First-principles data

Compound & Symmetry & System & Method & Remark & Result \\
\hline
Al-decorated Σ9 (114)[1-10] symmetric tilt grain boundary in bcc W & - & substitutional at W site, 1.17 solute atoms/nm² & PBEsol+SOC + Landauer transport & the same calculation in r2SCAN missed its lab check on pure metals' clean boundaries; the functionals differ widely on the added resistance; may not be converged & excess specific resistance relative to the clean boundary -0.060 fΩ m²; RA 1.54 fΩ m²; R̄ 55.5 %; specific Landauer conductance (per unit area) 0.3598 ×10¹⁵ S/m² \\
initially clean Mo(100) surface with Cl at a coverage of 10.1 × 10¹⁴ cm⁻² & - & recoil ejection of Cl from the surface, single recoil event of 3.985 eV, outermost Cl knocked outward at 0° to the surface normal, 2 Cl-Mo bonds to the substrate, 0.79 nm² supercell at 0 K & r²SCAN molecular dynamics & - & backward pull on the Cl atom 13.12 fs into the trajectory 2.01 eV/Å; backward pull on the Cl atom 24.69 fs into the trajectory 1.68 eV/Å; backward pull on the Cl atom 41.26 fs into the trajectory 1.20 eV/Å; backward pull on the Cl atom 57.94 fs into the trajectory 0.81 eV/Å; backward pull on the Cl atom 81.78 fs into the trajectory 0.35 eV/Å \\
bilayer of MoSiGeN4 (N-Si-N-Mo-N-Ge-N from the bottom) in AbBcBbA BaAcAaB stacking & - & stacking sequence read from the bottom up, capital letters denote anions & optB86b-vdW & not checked against measurements & interlayer spacing d (between the facing atomic planes) 2.830 Å; potential step (top vacuum minus bottom vacuum) -1125.9 mV; rigid-layer shear mode frequency 22.5 cm-1; rigid-layer compressional mode frequency 31.7 cm-1 \\
gaseous PCl2(hmds) & - & name: (bis(trimethylsilyl)amino)dichlorophosphine & G0W0@ωB97X-D3(BJ)//ωB97X-D3(BJ) & - & binding energy of occupied level 13, counted from the highest, with levels of like energy grouped 14.7 eV; binding energy of occupied level 14, counted from the highest, with levels of like energy grouped 14.9 eV; binding energy of occupied level 15, counted from the highest, with levels of like energy grouped 15.3 eV; binding energy of occupied level 16, counted from the highest, with levels of like energy grouped 15.7 eV; binding energy of occupied level 17, counted from the highest, with levels of like energy grouped 16.9 eV; binding energy of occupied level 18, counted from the highest, with levels of like energy grouped 18.8 eV \\
OSG (SiCOH) with a Si-CH2-Si to Si-O-Si ratio of 1:3 (Si32C16O48H32 cell) & - & reaction Si-C + H2S → Si-SH + H-C of one molecule with one Si-C bond, site selected as typical, Si–C distance 1.86 Å, first shell of 2 O and 2 C for the attacked Si, 2 H and 2 Si for the leaving C, Si–C–neighbor angles 107°, 110°, 115° & r²SCAN+rVV10 & this method missed its lab check on reaction energies; the glass is a bond-switching model & ΔE_rxn (vs. free molecule + empty glass, negative = favourable) 0.52 eV \\
reaction Rh(cod)(Cp)* → Rh(cyclo[CCHCHCHCH])(cod)* + H* on Rh(211) precovered with 7.3 CO per nm² & - & 1.78 nm² cell, cod: 1,5-cyclooctadiene & harmonic transition-state theory on rev-vdW-DF2 & this method missed its lab check on clean surfaces' barriers; an adsorbate's ring lies on the surface, and has nearly left its metal; may be too fast, as any rise to the separated fragments isn't counted & log10 of the forward rate constant in s⁻¹ at 200 °C 3.5; log10 of the forward rate constant in s⁻¹ at 300 °C 5.1; log10 of the forward rate constant in s⁻¹ at 400 °C 6.3 \\
Ni(CO)4 adsorbed on Si-terminated NiSi2(111) precovered with 7.8 Cl per nm² & - & 1.15 nm² cell & rev-vdW-DF2 & - & intra-adsorbate Ni–C bond length 1.81 Å; intra-adsorbate C–O bond length 1.15 Å \\
Si–H bond of Si(GeH3)3–H, a SiGe cluster model, cleaved by water with H3PO4 assisting, in water & - & with 3 extra water molecules treated explicitly, 1 mol L⁻¹ etchant, direct pathway involving no adduct & LC-ωPBE-D3(BJ)/SMD//B3LYP-D4 & this method missed its lab check; the change with temperature is unreliable & decadic logarithm of the Eyring–Polanyi rate per bond in s⁻¹ at 80 °C with etchant at 1 mol dm⁻³ -9.9; decadic logarithm of the Eyring–Polanyi rate per bond in s⁻¹ at 160 °C with etchant at 1 mol dm⁻³ -7.7 \\
wurtzite AlN & P63mc & Ru on Al's site, charge -2, spin 3/2, about C3v symmetry, nucleus: Ru with 4 N at 2.16 to 2.21 Å, part of the defect and with the most spin & PBEsol on HSE06 geometries & - & net spin within the atom's Voronoi cell 2.031 electrons \\
(0001) surface of α-quartz SiO2 with 9.7 geminal silanols per nm², after 6.3 OH/nm² have been substituted by Cl & - & one impact of a neutral 25 eV Ar atom, 0° incidence, line of flight 1.52 Å from Cl located 0.7 Å above the top and 1.33 Å from O located 2.2 Å under the top, surface temperature 0 K & r²SCAN molecular dynamics & one trajectory, not a mean & largest recoil energy imparted to any one chlorine atom of the target 3.36 eV; largest recoil energy imparted to any one hydrogen atom of the target 0.30 eV \\
Zn-on-Hf substitutional defect near the amorphous HfO2/amorphous In3GaZn2O8 heterointerface & - & 0.9 Å into amorphous HfO2 from interface 2, site bonded to 8 O, E_F at the VBM of amorphous In3GaZn2O8, vs hcp Zn and hcp Hf & DFT-HSE06 & one site in one model; a hybrid's energy for a metal is a doubtful reference; not checked against measurements & E_form(q = -1) 11.05 eV; E_form(q = -2) 12.39 eV \\
MoC & P-6m2, hexagonal & platinum diffusion by exchange with a vacancy, substitutional on the Mo site, paired with V_Mo & DFT-r2SCAN & - & platinum Bader net charge in the minimum-energy state 0.13 e; μ(Pt) in the lowest-energy state 0 Bohr magnetons; ground-state relaxation volume -1.4 Å³; minimum Pt-C distance in the ground state 2.17 Å \\
excess Ga atom in non-crystalline WSi2 & - & largest-void insertion with ionic relaxation, mean of the per-site values & DFT-r2SCAN & this method missed its lab check; a learned potential made the glass; other atoms move most in some hops; single hops understate the barrier to diffusion & energy barrier of the most facile single hop 0.83 eV; E_sol(TS) of the lowest-barrier hop, ref. bulk Ga 1.42 eV \\
AlSc & Pm-3m, cubic & freestanding nanowire (growth direction [110], diameter 0.45 nm), 4 atoms/cell, cell formula Al2Sc2, 300 K, I ∥ wire axis & RPBE on rescaled r²SCAN geometries & not checked against measurements; functionals differ widely on its moments & ballistic electrical conductance for a chemical potential shift of -0.2 eV 2.56 G₀; ballistic electrical conductance for a chemical potential shift of -0.1 eV 0.362 G₀; ballistic electrical conductance for a chemical potential shift of +0.1 eV 0.461 G₀; ballistic electrical conductance for a chemical potential shift of +0.2 eV 1.86 G₀ \\
Si vacancy near the interface of SiO2 on the (11-20) face of 4H-SiC & - & in 4H-SiC, 2.3 Å from interface 1, site coordinated by 4 C & DFT-HSE06 & one site in one model; the defect moves or rebonds away from this site; its rebonding leaves an atom further out short of a bond & integrated spin density in charge state +2 0.00 Bohr magnetons; minimum C–C distance across the vacancy (q = +2) 1.49 Å \\
hydroxylated m-HfO2(001) slab with 7.6 bridge-bonded OH per nm² of surface & - & surface Hf atom (bonded to 6 O, and to O of the adsorbate; 1.1 Å below the adsorbate-free surface's top heavy atom) beside intact adsorbed iPrOH, at a coverage of 0.95/nm² & r²SCAN ΔSCF on r²SCAN+rVV10 geometries & its lab check passed, but had no case like this; its calibration, in a metal, may not carry over; less sure for a transition metal in a compound & binding energy E_b of the hafnium 4f7/2 level with respect to the vacuum level of the surface without adsorbates (calibrated to one measured line) 21.44 eV \\
MgZn3Se4 & P-43m & Re on Mg's site, an ordered alloy & DFT-HSE06 & - & zero-phonon line energy E_ZPL for capture of an electron by the defect with charge +2 1.94 eV; Franck–Condon relaxation energy on electron trapping by the +2 charge state 0.26 eV; mean phonon energy of the q → q − 1 electron-capture transition with q = +2 24 meV; lower bound on the HR factor for electron capture at charge +2 10.8; classical energy barrier to non-radiative electron capture by the defect in charge state +2 2.75 eV; PL peak position for radiative electron capture by the +2 charge state 1.68 eV \\
OH-terminated amorphous Al2O3 (7.2 OH nm⁻²) & - & Ti atom (bonded to 4 O, and to O of the surface) of intact adsorbed Ti(OiPr)4, at a coverage of 0.45/nm² & r²SCAN on r²SCAN+rVV10 geometries & one small patch, and a learned potential made the glass; the surface is metastable, as it has a lower form; a bond of the surface opens & Bader effective charge of titanium in the ground state 2.26 e \\
Si dangling bond (backed by two O and one Si) with added SH near the interface of SiO2 on Si(001) (model 2) & - & a-SiO2 side of interface 1, d = 0.9 Å & DFT-HSE06 & one site in one model; a nearby site is lower; a lower state of another sort isn't counted; the site was built around H, so may be tight; a lower structure may be missing; its depth differs with its charge; not checked against measurements & binding energy (positive if bound) relative to a free SH radical, charge 0 before and after 3.37 eV \\
GaN(0001) with 0.75 ML Cl (relative to top-layer Ga) & - & reaction Ga* + Cl* + CH3OH(g) → Ga(OCH3)* + HCl(g) at a top Ga atom (originally bonded to 3 N and 2 Cl), in-plane supercell area: 1.05 nm2 & r²SCAN+rVV10 & not checked against measurements; the polar slab has an unscreened field & energy of reaction for ligand uptake 0.02 eV \\
grain-boundary diffusion of Ru in the fcc Ir Σ5 (001) twist boundary & - & - & DFT-r2SCAN & this method missed its lab check & migration barrier of the Ru_Ir–V_Ir complex in the [310] direction 1.61 eV; migration barrier of the Ru_Ir–V_Ir complex in the [-130] direction 1.63 eV; E_m^[310] (Ru interstitial/interstitialcy) 1.07 eV; E_m^[-130] (Ru interstitial/interstitialcy) 1.07 eV \\
bare VN(100) & - & recoil ejection of V from the surface, kick along the outward normal to the V atom, which has 5 V-N bonds to the surface and lies 0.33 Å below the highest atom, 0.67 nm² cell at 0 K & r²SCAN molecular dynamics & not checked against measurements; r2SCAN probably overstates the slab's magnetism; the free atom's calculated spin isn't the real one's & E_th for recoil ejection 8.06 eV; recoil-threshold to frozen-atom-removal energy ratio 1.00 \\
cubic InP & F-43m, cubic & vacant phosphorus site neighboring hydrogen at an interstitial site (Va_P–H_i), charge +1, spin 1/2, about Cs symmetry, nucleus: In with 3 P at 2.56 to 2.60 Å, with the most spin & DFT-HSE06 & this charge is never the stable one & net spin within the atom's Voronoi cell 0.411 electrons; s-projected spin magnetization within the atom's PAW sphere 0.108 electrons; net p-electron spin within the atom's projector augmented-wave sphere 0.208 electrons; d-orbital spin population in the atom's PAW sphere 0.001 electrons \\
reaction HCOOH* → HCO* + OH* on Ru(0001) precovered with 1.9 (MeCp) per nm² & - & periodic surface cell of 1.59 square nanometres & r²SCAN+rVV10//rev-vdW-DF2 & not checked against measurements; an adsorbed state may be short-lived & reaction energy E_rxn, non-interacting separate adsorbates -0.75 eV \\